Q: What does HSE06 give for the (100) face of orthorhombic Cu₂GeS₃ (No. 44) (9.4 Å film) (remark: doubtful: it includes the strain energy of another functional's geometry)?
A: The surface energy γ is 0.34 J/m2.

Task: estimate the PBEsol result for the (001) face of orthorhombic BaSn₂O₃ (No. 74) (15.4 Å film).
Answer: surface energy γ 0.29 J/m2